Substitutional Re on the Si site in β-Si$_{3}$N$_{4}$ (M$_{tot}$ = 0 μ_B at q = -1, M$_{tot}$ = 1 μ_B at q = -2, metastable state at q = -2) was studied in DD-r²SCAN (remark: one charge is never the lowest (negative U); such barriers missed their lab check, and real ones can be far lower), where its non-radiative electron-capture barrier by Marcus theory, starting from charge state -1 equals 0.06 eV. Within HSE06 ΔSCF on r²SCAN+rVV10 geometries, a Cl atom (bonded to Al of the surface) of reacted Cl2 (split into Cl (on O) and Cl (on Al)) on bare α-Al2O3(0001) (coverage 0.73 per nm²) (remark: not checked against measurements; other products may be lower) is found to have a BE(Cl 2p3/2) − BE(Cl 2p3/2, Cl bonded to Cl in Cl$_{2}$ gas) of -5.13 eV. the reaction NH$_{3}$ + Hf(OH)$_{3}$(OHf(OH)$_{3}$) → Hf(OH)$_{3}$(NH$_{2}$) + Hf(OH)$_{4}$ in aqueous solution (non-ionized species at 1 mol·L⁻¹ in pure water, solvent not modeled explicitly) was studied in LC-ωPBE-D3(BJ)/SMD//B3LYP-D4 (remark: checked against only a few measurements), where its Gibbs free energy change for the reaction at 25 °C equals 83.8 kJ/mol. the 180° domain wall on (21-30) in wurtzite Al0.833Y0.167N (an IDB* with a kink every 2½ cells, whose step moves those kinks, one random arrangement of 216 sites) was studied in HSE06 on r²SCAN+rVV10 geometries (remark: not checked against measurements; a lower form on the path isn't counted), where its wall energy equals 225 mJ/m². Within r²SCAN on r²SCAN+rVV10 geometries, a C atom (bonded to H, 2 C and Zr; one of 5 alike) of intact adsorbed ZrCp(NMe2)3 on pristine Ir(111) (θ = 0.98 nm⁻²) (remark: at best metastable, as a reacted form is lower) is found to have a Bader atomic charge q(C) in the electronic ground state of -0.19 e and a difference between the highest and lowest initial-state C 1s shifts of like atoms of 0.08 eV. Within DFT-r2SCAN, lanthanum-on-aluminum-site plus aluminum monovacancy pair in Al$_{2}$La [Fd$\bar{3}$m] (remark: this method missed its lab check on diffusion in compounds) is found to have an E$_{f}$,eff (300 °C, stoichiometric composition) of 2.66 eV. A Ga atom (bonded to 4 O; to 5 O without the defect; 3.67 Å from the defect) at interstitial H (charge -1; as a hydroxyl; nearest metals Ga at 2.4 Å, In at 2.5 Å, Zn at 2.6 Å, In at 2.6 Å and Ga at 3.5 Å) in a-InGaZnO$_{4}$ cooled at a rate of 3 × 10¹² K/s was studied in DFT-r2SCAN (remark: such values missed their lab check; a learned potential made the glass; metals trap two of the electrons, and in HSE06 such forms are almost never as stable as charge +1; includes a lasting rearrangement of the glass), where its NQCC C_Q for Ga-71 equals 21.9 MHz and its EFG tensor asymmetry equals 0.44. Within ωB97X-D3(BJ), gaseous IrF3(OH) (name: trifluoro(hydroxo)iridium) is found to have a maximum Hirshfeld spin population on a single F atom of 0.22 and a Hirshfeld ρ$_{s}$(OH ligand) of 0.33. AlFI$_{2}$(ads) → AlI$_{2}$(ads) + F(ads) on Al-terminated Al$_{3}$Ta(110) was studied in harmonic transition-state theory on RPBE//rev-vdW-DF2, where its 200 °C forward rate constant, log10(k/s⁻¹) equals 6.1, its 300 °C forward rate constant, log10(k/s⁻¹) equals 7.3, its 400 °C forward rate constant, log10(k/s⁻¹) equals 8.2, its log₁₀(k_−1/s⁻¹), reverse step, per site with θ = 1 for each reacting adsorbate, T = 300 °C equals 11.9 and its log₁₀ of the surface reaction probability per collision from the gas phase at 300 °C equals 0.0. gaseous SnMe(OMe) (name: methoxo(methyl)tin) was studied in ωB97M-V//ωB97X-D3(BJ), where its ΔE$_{relax}$ (cation, neutral geometry → cation geometry) equals -0.31 eV and its E(anion//anion) − E(anion//neutral) equals -0.11 eV. PF$_{3}$ adsorbed on the Al(CH$_{3}$)-precovered (4.9 nm⁻²), Al/Ni-terminated NiAl(110) surface (surface cell area 1.64 nm²) was studied in optB88-vdW//rev-vdW-DF2 (remark: the same calculation in rev-vdW-DF2 missed its lab check on clean surfaces), where its adsorption energy ΔE$_{ads}$ (exothermic negative) equals -1.12 eV. Within harmonic transition-state theory on r²SCAN+rVV10//rev-vdW-DF2, decomposition of adsorbed CHCHCCHCHC to adsorbed CHCCHCHC and adsorbed CH on the Co(0001) surface (remark: the same calculation in rev-vdW-DF2 missed its lab check on barriers; its magnetic state may differ from rev-vdW-DF2's) is found to have a 200 °C forward rate constant, log10(k/s⁻¹) of 2.1, a 300 °C forward rate constant, log10(k/s⁻¹) of 4.0, a 400 °C forward rate constant, log10(k/s⁻¹) of 5.4 and a log₁₀(k_−1/s⁻¹), reverse step, per site with θ = 1 for each reacting adsorbate, T = 300 °C of 3.6.